Formula & Space group & Method & Remark & Hole effective mass (harmonic mean over directions) [m₀] \\
\hline
SnSi2S2O4 & P1 & PBE+D3 & doubtful & 1.869 \\